Simulation summary

## hexagonal ZrTi<sub>5</sub> in P-6m2, +3% [11-20] uniaxial strain, lateral dimensions fixed
EAM (force field) results
strain energy: 6.849 meV/atom
σ<sub>uniaxial</sub> (tensile > 0): 3.739 GPa

## cubic Cd<sub>3</sub>MnO<sub>4</sub> in Pm-3m, under uniaxial strain of -4.5% in the [001] direction
PET-OMat-S (machine-learned potential) results
strain energy: 11.52 meV/atom
σ<sub>uniaxial</sub> (tensile > 0): -6.544 GPa

## rhombohedral MgGeO<sub>3</sub> in R32, (0001)-plane biaxial strain: +1.2%
SevenNet-l3i5 (machine-learned potential) results
strain energy: 3.316 meV/atom
mean in-plane stress σ<sub>∥</sub> (positive = tensile): 4.339 GPa

## α-Ga<sub>2</sub>O<sub>3</sub>, (0001)-plane biaxial strain: +3%
GFN1-xTB (tight binding) results
strain energy: 16.49 meV/atom
mean in-plane stress σ<sub>∥</sub> (positive = tensile): 8.092 GPa

## W2MoO9 in Cmmm, +1% biaxial strain in the (001) plane, other dimensions held
MACE-MPA-0 (machine-learned potential) results
strain energy: 3.951 meV/atom
mean in-plane stress σ<sub>∥</sub> (positive = tensile): 3.967 GPa

## MgZn3S4 in Pm, +2.4% uniaxial strain along [010]
PET-OMat-S (machine-learned potential) results
strain energy: 2.723 meV/atom
σ<sub>uniaxial</sub> (tensile > 0): 1.725 GPa

## orthorhombic HfZrMo<sub>2</sub>N<sub>4</sub> in Pmm2, (001) biaxial strain, ε<sub>∥</sub> = +2%, ε<sub>⊥</sub> = 0
SevenNet-0 (machine-learned potential) results
strain energy: 17.30 meV/atom
mean in-plane stress σ<sub>∥</sub> (positive = tensile): 11.84 GPa

## orthorhombic WMoO<sub>6</sub> in Pmm2, (010) biaxial strain, ε<sub>∥</sub> = +2%, ε<sub>⊥</sub> = 0
DFT-PBEsol results
remark: doubtful
strain energy: 12.21 meV/atom

## rhombohedral In<sub>2</sub>GaAlSb<sub>4</sub> in R3m, (0001)-plane biaxial strain: +3%
PET-OMat-S (machine-learned potential) results
strain energy: 15.39 meV/atom
mean in-plane stress σ<sub>∥</sub> (positive = tensile): 2.371 GPa

## tetragonal WO3 in P4/ncc, +3% biaxial strain in the (100) plane, other dimensions held
DFT-PBE results
strain energy: 15.48 meV/atom
mean in-plane stress σ<sub>∥</sub> (positive = tensile): 6.682 GPa

## cubic CsRbO in F-43m, (001)-plane biaxial strain: -1.5%
DFT-PBE results
strain energy: 2.553 meV/atom
mean in-plane stress σ<sub>∥</sub> (positive = tensile): -0.954 GPa

## CrCoAs in P4/nmm, +4.5% biaxial strain in the (001) plane, other dimensions held
PET-OMat-S (machine-learned potential) results
strain energy: 24.84 meV/atom
mean in-plane stress σ<sub>∥</sub> (positive = tensile): 7.139 GPa

## TaW2Mo3 in Pm, +1.5% uniaxial strain along [100], other dimensions held
PET-MAD-S 1.6 (machine-learned potential) results
strain energy: 3.568 meV/atom
σ<sub>uniaxial</sub> (tensile > 0): 4.641 GPa

## hcp Re in P63/mmc, +1.6% uniaxial strain along [1-100], other dimensions held
EAM (force field) results
strain energy: 7.109 meV/atom
σ<sub>uniaxial</sub> (tensile > 0): 9.630 GPa

## Pb2ZrSnO6 in Amm2, -3% biaxial strain in the (100) plane, other dimensions held
MACE-MPA-0 (machine-learned potential) results
strain energy: 26.04 meV/atom
mean in-plane stress σ<sub>∥</sub> (positive = tensile): -10.34 GPa

## rhombohedral Cd<sub>2</sub>SSe in R-3m, (0001) biaxial strain, ε<sub>∥</sub> = +1.6%, ε<sub>⊥</sub> = 0
PET-OMat-S (machine-learned potential) results
strain energy: 4.923 meV/atom
mean in-plane stress σ<sub>∥</sub> (positive = tensile): 2.146 GPa